[r2SCAN] ordered Mg0.25Cd0.75Te [I-42m]: bulk elastic modulus = 40 GPa
[MACE-MPA-0 (machine-learned potential)] Ta2Mo3 [Fmmm]: bulk elastic modulus = 281 GPa